DFT results

| crystal | symmetry | case | functional | remark | surface energy γ [J/m²] |
|---|---|---|---|---|---|
| La3Au2Si4 | C2/m | (110) surface, 7.9 Å film | DFT-HSE06 | doubtful: it includes the strain energy of another functional's geometry | 1.10 |
| MgBe2N2 (10-11) surface | P-3m1, trigonal | 11.4 Å slab | DFT-PBEsol | - | 1.24 |
| SrTeO4 (strontium tellurate) | C2/c, monoclinic | (001) face, 4.1 Å slab | DFT (LDA) | doubtful: it includes the strain energy of another functional's geometry | 0.64 |
| NaNpCO5 (100) surface | Pmn21, orthorhombic | 7.3 Å slab | MACE-MPA-0 (machine-learned potential) | - | 0.79 |
| Sr5Ca (010) surface | Pmmn, orthorhombic | 12.5 Å slab | r2SCAN+rVV10 | - | 0.53 |
| Mg3Sc4Hf (110) surface | P4/mmm, tetragonal | 9.1 Å slab | DFT-PBEsol | - | 1.23 |
| Sc2IrPt | P4/mmm | (110) surface, 4.5 Å film | DFT (LDA) | doubtful: it includes the strain energy of another functional's geometry | 1.82 |
| Sn2NiF6 (10-10) surface | P-3, trigonal | 15.2 Å slab | SevenNet-0 (machine-learned potential) | - | 0.14 |
| Mn3Co5Ni2 (110) surface | P4/mmm, tetragonal | 5.2 Å slab | DFT-HSE06 | not the ground state; doubtful: it includes the strain energy of another functional's geometry | 0.73 |
| TiV2Ru (110) surface | F-43m, cubic | 8.5 Å slab | DFT-PBEsol | - | 2.70 |
| LaIrAl3 (100) surface | I4mm, tetragonal | 8.6 Å slab | LDA (VWN) | doubtful: it includes the strain energy of another functional's geometry | 1.47 |
| LaGa3 | C2/m | (001) surface, 6.9 Å film | r2SCAN+D4 | - | 1.21 |
| TeSe (001) surface | P212121, orthorhombic | 5.6 Å slab | DFT-r2SCAN | doubtful: it includes the strain energy of another functional's geometry | 0.05 |
| Mn6Ge2P (10-10) surface | P-62m, hexagonal | 21.9 Å slab | HSEsol | doubtful: it includes the strain energy of another functional's geometry | 1.46 |
| RuPtNi2Al2 | P4mm | (110) surface, 3.9 Å film | DFT (LDA) | doubtful: it includes the strain energy of another functional's geometry | 2.39 |
| RbBeI3 (001) surface | C2/m, monoclinic | 18.0 Å slab | DFT-r2SCAN | - | 0.05 |